Calculations on SrZrO3 in the perovskite structure with 1 H_i and 1 Zr-site Y per 8 f.u. (lowest arrangement found, stress-free, space group P1, pseudocubic axes a ≤ b ≤ c) with PBEsol on r2SCAN+rVV10 geometries (remark: not checked against measurements) yield an a-axis Born effective charge averaged over the Y atoms of 4.60 e, a ⟨Z*_bb⟩ of Y of 3.74 e, a mean cc component of the Born effective charge tensor of Y of 4.52 e, an a-axis Born effective charge averaged over the O atoms of -2.76 e, a ⟨Z*_bb⟩ of O of -2.66 e and a mean cc component of the Born effective charge tensor of O of -2.73 e. With LAK on r2SCAN geometries, we obtain for a Ga atom (neighbours O at 1.80, 1.82, 1.86 and 1.88 Å; nearest metal Zn at 2.72 Å; 4.77 Å from the defect) at an O vacancy holding one H (charge 0; as H on metal; the missing O was bonded to 2 Ga and 2 Zn; nearest metals Ga at 1.8 Å, Ga at 2.0 Å, Zn at 2.1 Å, Zn at 2.7 Å and Zn at 2.8 Å) in gallium zinc oxide (amorphous, 2 Ga per 1 Zn) (remark: not checked against measurements; a learned potential made the glass; the isotropic part lacks core polarization; this form is never the stable one in HSE06) a ⁶⁹Ga Fermi-contact hyperfine constant of 56.2 MHz, a ⁶⁹Ga principal HFCC (smallest in magnitude) of 54.2 MHz, a ⁶⁹Ga HFC tensor principal value of intermediate magnitude of 54.7 MHz and a ⁶⁹Ga hyperfine tensor eigenvalue of greatest magnitude of 59.9 MHz. With harmonic transition-state theory on RPBE//rev-vdW-DF2, we obtain for the dissociation of adsorbed MoOCl3 into adsorbed MoOCl2 and Cl on Al-precovered Mo(110) (14.3 Al atoms per nm²) (1.12 nm² cell) (remark: may be too fast, as any rise to the separated fragments isn't counted) a log10 γ at 300 °C, γ = reaction probability per gas-surface collision of 0.0. With optB88-vdW//rev-vdW-DF2, we obtain for the reaction SiI2OCH(CH2N(CH3)2)(CH3)* → dmap* + SiI2* on Ni/Si-terminated NiSi(010) (axes b < a < c) (dmap: 1-dimethylamino-2-propoxide) (remark: not checked against measurements; the surface itself rearranges) a reaction energy with each species adsorbed separately of -0.59 eV.